Computed values

1. U20Si16C3 [P6/mmm]: r2SCAN meta-GGA nearest-neighbour bond length d(U–C) 2.31 angstrom, nearest-neighbour Si–Si distance 2.35 angstrom, nearest-neighbour bond length d(U–Si) 2.90 angstrom
2. Nb3Te2 [I4/mmm]: r2SCAN+rVV10 nearest-neighbour bond length d(Nb–Te) 2.88 angstrom, nearest-neighbour Nb–Nb distance 2.90 angstrom
3. Zn2GeSe4 [I-42m]: r2SCAN meta-GGA nearest-neighbour bond length d(Ge–Se) 2.37 angstrom, nearest-neighbour bond length d(Zn–Se) 2.46 angstrom
4. spinel CuRh2Se4: r2SCAN meta-GGA nearest-neighbour bond length d(Cu–Se) 2.39 angstrom, nearest-neighbour bond length d(Rh–Se) 2.49 angstrom
5. Ti3O [P-31c]: r2SCAN meta-GGA nearest-neighbour bond length d(Ti–O) 2.11 angstrom
6. Pd(BF4)F [P4/n]: r2SCAN meta-GGA nearest-neighbour bond length d(B–F) 1.40 angstrom, nearest-neighbour bond length d(Pd–F) 2.07 angstrom
7. lithium orthotitanate [Cmcm]: r2SCAN meta-GGA nearest-neighbour bond length d(Ti–O) 1.83 angstrom, nearest-neighbour bond length d(Li–O) 1.91 angstrom
8. LaTi3O7 [P2_1/m]: r2SCAN+U nearest-neighbour bond length d(Ti–O) 1.85 angstrom, nearest-neighbour bond length d(La–O) 2.47 angstrom
9. C2H6KN4O4P [Fdd2]: r2SCAN+rVV10 nearest-neighbour bond length d(N–H) 1.01 angstrom, nearest-neighbour bond length d(C–O) 1.26 angstrom, nearest-neighbour bond length d(P–O) 1.50 angstrom, nearest-neighbour bond length d(K–O) 2.80 angstrom
10. FeOCl-type zirconium nitride iodide: r2SCAN+rVV10 nearest-neighbour bond length d(Zr–N) 2.14 angstrom, nearest-neighbour bond length d(Zr–I) 2.97 angstrom
11. low-temperature tetragonal La2NiO4: r2SCAN+U nearest-neighbour bond length d(Ni–O) 1.96 angstrom, nearest-neighbour bond length d(La–O) 2.34 angstrom
12. BaAl2Cl8 [P2/c]: r2SCAN+rVV10 nearest-neighbour bond length d(Al–Cl) 2.14 angstrom, nearest-neighbour bond length d(Ba–Cl) 3.14 angstrom